Computed values

Q: What does rev-vdW-DF2 give for an ordered monolayer of the thiol C8H18S (R-SH → RS* + ½ H2, R = octyl) on pristine ZrN(100) (grafting density 3.18 molecules/nm², 1 per simulation cell) (remark: this kind of calculation missed its lab check; such tilts were far too large)?
A: The chain tilt angle from the surface normal is 56 degrees.

Q: What does rev-vdW-DF2 give for an ordered monolayer of the thiol C10H5F17S (R-SH → RS* + H*, R = 1H,1H,2H,2H-perfluorodecyl, H* on a surface anion) on bare GaN(10-10) (3.04 molecules per nm², 1 per cell) (remark: this kind of calculation missed its lab check; such tilts were far too large)?
A: The chain tilt angle from the surface normal is 42 degrees.

Q: What does rev-vdW-DF2 give for an ordered monolayer of the alcohol C10H5F17O (R-OH → RO* + H*, R = 1H,1H,2H,2H-perfluorodecyl, H* on a surface anion) on pristine (001) facet of monoclinic-phase HfO2 (grafting density 3.79 molecules/nm², 1 per simulation cell) (remark: this kind of calculation missed its lab check; such tilts were far too large)?
A: The chain tilt angle from the surface normal is 21 degrees.

Q: What does rev-vdW-DF2 give for an ordered monolayer of the thiol C11H25NS (R-SH → RS* + ½ H2, R = 11-aminoundecyl) on clean Co(0001) single-crystal surface (grafting density 4.76 molecules/nm², 1 per simulation cell) (remark: this kind of calculation missed its lab check; such tilts were far too large)?
A: The chain tilt angle from the surface normal is 37 degrees.

Task: estimate the rev-vdW-DF2 result for an ordered monolayer of the alcohol C18H38O (R-OH → RO* + ½ H2, R = octadecyl) on bare RuAl(110) (3.99 molecules per nm², 1 per cell) (remark: this kind of calculation missed its lab check; r2SCAN+rVV10's magnetism here may be an artefact; such tilts were far too large).
Answer: chain tilt angle from the surface normal 45 degrees